DFT results

crystal; space group; case; theory; result
cubic AlVOs2; Fm-3m; H interstitial defect; r2SCAN; "H binding energy (one added atom) -1.14 eV; volume change on inserting one H atom 2.8 Å^3; change in total magnetic moment of the cell on adding one H atom 0.00 Bohr magnetons"
orthorhombic SrB4O7; Pmn21; H interstitial defect; r2SCAN; "H binding energy (one added atom) -3.45 eV; volume change on inserting one H atom 6.5 Å^3; change in total magnetic moment of the cell on adding one H atom 1 Bohr magnetons"
orthorhombic PtFe2; Cmmm; H interstitial defect; r2SCAN; "H binding energy (one added atom) -0.14 eV; volume change on inserting one H atom 1.1 Å^3; change in total magnetic moment of the cell on adding one H atom -0.10 Bohr magnetons; loss of net moment upon insertion of a single hydrogen atom 0.10 Bohr magnetons"
hexagonal ReAuN2; P63/mmc; H interstitial defect; r2SCAN; "H binding energy (one added atom) -1.05 eV; volume change on inserting one H atom 3.4 Å^3; change in total magnetic moment of the cell on adding one H atom 0.00 Bohr magnetons"